Simulation summary

1. wurtzite indium phosphide: SOGGA shear modulus (VRH average) 31.38 GPa, modulus of elasticity (Hill average) 81.72 GPa, c11 114.0 GPa, c12 51.26 GPa, c13 39.12 GPa, c33 132.3 GPa; vs measured: InP (zincblende, F-43m): shear modulus = 36.5 GPa (isotropic polycrystal average), Young's modulus = 93.8 GPa (isotropic polycrystal average)